Calculated properties

[GGA-PBEsol] CoNiAl6 (R3m): a = 2.766 Å, unit cell dimension c = 51.90 Å
[r²SCAN] scandium aluminum oxide Sc6Al2O (Fm-3m, #225), C_O, 1 in every 4 substituted: a = 8.862 Å, average distance from the dopant site to its 6 nearest neighbors = 2.201 Å, ΔV_atom/V_atom = 1.121 %
[r²SCAN] GaAlAsSb (R3m), Pb substituting for Ga (next to 4 As), 1 in 8: a = 4.234 Å, unit cell dimension c = 41.15 Å, average distance from the dopant site to its 4 nearest neighbors = 2.774 Å, ΔV_atom/V_atom = 2.578 %
[r²SCAN] Na2HgSnSe4 (I-4), In substituting for Hg, 1 in 4: a = 6.708 Å, unit cell dimension c = 11.13 Å, average distance from the dopant site to its 4 nearest neighbors = 2.607 Å, ΔV_atom/V_atom = 1.415 %
[HSE] AgNO3 (R-3c, #167): a = 5.224 Å, unit cell dimension c = 17.70 Å [experimental value: a = 5.168, c = 16.903 Å (calcite type, 423 K)]
[r²SCAN] K2SiP2 (Ibam, #72), In_Si, 1 in every 6 substituted: a = 6.917 Å, unit cell dimension b = 13.00 Å, unit cell dimension c = 6.221 Å, average distance from the dopant site to its 4 nearest neighbors = 2.567 Å, ΔV_atom/V_atom = 2.948 %
[HSE] yttrium lutetium aluminum oxide Y2LuAlO6 (R-3, #148): a = 5.606 Å, unit cell dimension c = 13.38 Å
[HSE] SrZrP2O8 (P-1, #2): a = 5.141 Å, unit cell dimension b = 7.783 Å, unit cell dimension c = 7.984 Å